{"formula": "CsH₃Sn", "sg": "No. 160", "xc": "DFT-r2SCAN", "average volume per atom [Å³ per atom]": 23}
{"formula": "Cs₃InSn₄", "sg": "No. 63", "xc": "DFT-r2SCAN", "calculated bandgap [eV]": 0.9}
{"formula": "Br₆MoRb₂", "sg": "No. 225", "xc": "r2SCAN+U+rVV10", "average volume per atom [Å³ per atom]": 32}
{"formula": "KScMo₂O₈ (potassium scandium molybdate)", "sg": "No. 164", "xc": "DFT-r2SCAN", "density [g/cc]": 3.22, "E_hull (compound itself excluded from the hull) [meV/atom]": -12, "E_coh [eV/atom]": 5.82, "experiment": "density 3.22 g/cm³ (directly measured density)"}
{"formula": "Co₂Mn₂RhSb", "sg": "No. 129", "xc": "DFT-r2SCAN", "density [g/cc]": 9.26, "E_coh [eV/atom]": 4.28, "electronic DOS g(EF) [per eV per atom]": 0.26}
{"formula": "CsSbSe₃Sn", "sg": "No. 160", "xc": "DFT-HSE06", "calculated bandgap [eV]": 1.3}
{"formula": "monoclinic silicon arsenide", "xc": "r2SCAN+rVV10", "density [g/cc]": 3.74, "E_hull (compound itself excluded from the hull) [meV/atom]": -35, "E_coh [eV/atom]": 4.05, "experiment": "density 3.76 g/cm³"}
{"formula": "CaLa3Mn4O12", "sg": "Pm", "xc": "DFT-r2SCAN", "largest local moment [μ_B]": 3.18, "magnetic polarization J [T]": 0.76, "absolute spin polarisation at the Fermi level [%]": 100, "magnetic energy difference ΔE = E_other − EFM (lowest-energy other order) [meV per magnetic atom]": 40, "experiment": "La0.75Ca0.25MnO3 (alloy): ordered moment 3.5 μB (for Mn, 20 K, neutron powder diffraction); La0.75Ca0.25MnO3 (alloy, orthorhombic, Pnma): saturation magnetisation 0.6364 T"}
{"formula": "Br₂HY", "sg": "No. 194", "xc": "HSE06+D3", "average volume per atom [Å³ per atom]": 21}
{"formula": "I₂La₂Rh", "sg": "No. 164", "xc": "vdW-DF-cx", "average volume per atom [Å³ per atom]": 34}
{"formula": "GeRhZr", "sg": "No. 62", "xc": "DFT-r2SCAN", "average volume per atom [Å³ per atom]": 17}
{"formula": "CrNa₂O₃", "sg": "No. 70", "xc": "r2SCAN+U+rVV10", "largest local moment [μ_B]": 1.72, "magnetic polarization J [T]": 0.00, "magnetic energy difference ΔE = E_other − EFM (lowest-energy other order) [meV per magnetic atom]": -10}